PBEsol+SOC gives Al5NAs2Sb2 [Cm] (at 0.5 GPa) a density of states N(E) averaged over approximately E$_{F}$ ± 0.2 eV of 0.077 states/eV per atom.